[HSE12s] PrIrGe in Pnma: density of states within about 0.4 eV of the Fermi level = 0.211 states/eV per atom, spin polarisation near the Fermi level = -1.28 %, largest spin moment on one atom = 2.003 μB
[DFT (r2SCAN)] TiPt3Si6 in P3m1: density of states within about 0.4 eV of the Fermi level = 0.347 states/eV per atom